DFT results

[r2SCAN+rVV10] AsCaRb (P4/nmm): formation energy = -1.04 eV per atom
[r2SCAN+rVV10] Pb3SnTe4 (P4/mmm), (001) surface: semilocal ionisation potential IP = E_vac − E_V = 3.95 eV, electron affinity E_ea calculated with a semilocal XC functional = 3.57 eV
[r2SCAN+rVV10] Pb27Ti2WO33 (P1) (remark: the magnetic order is undecided): total magnetic moment per atom = 0.02 Bohr magnetons per atom
[r2SCAN] AgCuSe2 (112) surface (P4_2/ncm) (remark: perhaps lowered by a distortion): E_surf = 0.22 J m⁻²
[PBEsol] MoTe (21-30) surface (P6_3/m): E_surf = 0.06 J m⁻²
[derived from a search for surface states (r2SCAN)] double perovskite O6SbSr2Y (remark: may differ on a face or cut of like energy): surface band gap as a percentage of the bulk gap at the semi-local level = 58 %
[r2SCAN] Gd8Al7SbO24 (P-1), (101) surface (remark: may be polar): E_surf = 1.16 J m⁻²
[r2SCAN+rVV10] CoNi2Sc8 (C2/m): elongation of the equilibrium crystal habit = 1.05, flatness of the Wulff polyhedron = 1.009, largest {hkl} Wulff area fraction = 20 %, surface energy weighted by Wulff facet area fractions = 1.55 J m⁻², nanoparticle formation energy (size 5 nm) = 0.001 eV per atom, Wadell sphericity of the Wulff polyhedron = 0.95
[r2SCAN+rVV10] AgTc2Zr3 (P4/mmm): modulus of rigidity = 55 GPa, modulus of elasticity in tension = 146 GPa
[r2SCAN+D4] Se5Ti (Cmcm): volume = 24.6 Å³ per atom
[r2SCAN] TiO (Fm-3m), no spin: mass density = 5.50 g/cm³, E_coh per atom = 6.25 eV per atom, D(E_F) = 0.604 per eV per atom; vs measured: TiO (cubic, Fm-3m): cohesive energy = 6.42 eV per atom (atomization enthalpy at 298 K, thermochemical cycle); TiO (fcc, Fm-3m): density = 4.95 g/cm³
[r2SCAN] N4Sr4Ti (P-1): modulus of rigidity = 35 GPa, modulus of elasticity in tension = 91 GPa
[r2SCAN] Rh4TaZn3 (P4/mmm), interstitial Co (Co_{i}): Co binding energy (one added atom) = -4.84 eV, ΔV_rel(Co_i) = 19.6 Å³, change in total cell magnetisation on addition of one cobalt atom = 2.18 μ_B
[r2SCAN] La2Ru2Sn (P4/mbm): mass density = 8.51 g/cm³, E_compound − E_competing phases = 122 meV/atom, E_coh per atom = 5.13 eV per atom, D(E_F) = 0.62 per eV per atom
[r2SCAN, against HSE06's band edges] O4WZn2 (C2/c), Sb substituting for W (Sb_{W}): depth of the deepest CTL from the closest band edge = 0.38 eV
[r2SCAN] Ga3PdSr2 (P-6m2): modulus of rigidity = 24 GPa, modulus of elasticity in tension = 63 GPa
[r2SCAN+rVV10] Ag16Hg8MnSe32Sn7 (Cm): formation energy = -0.26 eV per atom
[r2SCAN+rVV10] Sb3Se6Y (P2_1/m): volume = 26.9 Å³ per atom
[r2SCAN] B16MoPt15 (Cm): formation energy = -0.18 eV per atom
[r2SCAN+rVV10] BiHoSe3 (Pnma): mass density = 7.10 g/cm³, E_compound − E_competing phases = 26 meV/atom
[r2SCAN] Sr4In2N (I41/amd): elongation of the equilibrium crystal habit = 1.16, flatness of the Wulff polyhedron = 1, largest {hkl} Wulff area fraction = 31 %, surface energy weighted by Wulff facet area fractions = 0.64 J m⁻², nanoparticle formation energy (size 5 nm) = -0.495 eV per atom, Wadell sphericity of the Wulff polyhedron = 0.95
[DD-r2SCANH with spin-orbit coupling] Ba6F26Mg7 (Immm): offset of the lowest direct gap above the band gap computed with DD-r²SCANH = 0.00 eV
[HSE06] B2O6Pb3 (R-3): calculated minimum vertical gap between the valence and conduction bands = 3.66 eV
[r2SCAN] AlTa (Cmmm): volume = 16.6 Å³ per atom
[the study of a defect in HSE06 (with r2SCAN+rVV10's lattice and size correction)] ordered Mg0.2Hg0.4Cd0.4Te (I-4m2), interstitial Cl (Cl_{i}): donor level below the CBM (HSE06) = 0.56 eV, E_A − E_VBM of the defect (HSE06) = 0.50 eV, deepest defect level from the nearest band edge (HSE06) = 0.50 eV
[r2SCAN] GaO3Si (P4_32_12): volume = 15.4 Å³ per atom
[r2SCAN+U] FeO6Sr2W (P2_1/c): modulus of rigidity = 52 GPa, modulus of elasticity in tension = 140 GPa
[HSE06+D3] HoIn7S48Sb24 (Cm): mass density = 4.60 g/cm³, E_compound − E_competing phases = 123 meV/atom
[r2SCAN] Cs16OF15 (R-3m), (0001) surface (remark: perhaps lowered by a distortion): E_surf = 0.22 J m⁻²
[HSE06] CCl3F3Si (C2/m): calculated minimum vertical gap between the valence and conduction bands = 7.75 eV, mass density = 1.44 g/cm³, E_compound − E_competing phases = 311 meV/atom
[HSE06] BaF4Pd (I4/mcm): calculated minimum vertical gap between the valence and conduction bands = 3.83 eV, mass density = 5.05 g/cm³, E_compound − E_competing phases = -25 meV/atom; vs measured: density = 5.16 g/cm³ (KBrF4 type, X-ray)
[r2SCAN+rVV10] In4As3P (P-43m), interstitial Cu: ΔV_rel(Cu_i) = 14.1 Å³, change in total cell magnetisation on addition of one copper atom = 0.00 μ_B